DFT results

r²SCAN predicts that an O atom (bonded to 2 In and 1 Ga; 3.63 Å from the defect) at an O vacancy holding one H (charge +1; as H on metal; the missing O was bonded to 2 In and 2 Zn; nearest metals Zn at 1.9 Å, In at 2.0 Å, In at 2.4 Å, Zn at 2.5 Å and Zn at 3.8 Å) in amorphous InGaZnO4 (remark: not checked against measurements; a learned potential made the glass; without the cell's charged background, about 0.2 eV higher per unit of positive charge; with the core hole its sign may differ) has an initial-state O 1s core-level shift (CLS) from the mean O binding energy in the defect-free film of 0.22 eV and an initial-state chemical shift of the O 1s XPS binding energy from the same atom's defect-free value of 0.02 eV.